First-principles data

Co<sub>3</sub>Pt<sub>2</sub> (space group P-3m1, No. 164)
functional: SOGGA11
average DOS within approximately ±0.2 eV of the Fermi level: 1.068 states/eV per atom
electron spin polarization in an energy window around E<sub>F</sub>: -39.38 %
largest local magnetic moment (spin contribution): 1.861 Bohr magnetons

Cu<sub>4</sub>LaSi<sub>4</sub>Y (space group Cmmm, No. 65)
functional: PET-OMat-S (machine-learned potential)
formation enthalpy: -0.59 eV per atom

MgO<sub>4</sub>Sn<sub>3</sub> (space group I4mm, No. 107), [110]–[001] shear strain: +3.6%
functional: HSE06
calculated direct band gap: 2.297 eV

Ba<sub>3</sub>O<sub>9</sub>ScTi<sub>2</sub> (space group P-3m1, No. 164)
functional: MACE-MPA-0 (machine-learned potential)
average volume per atom: 13.7 Å³ per atom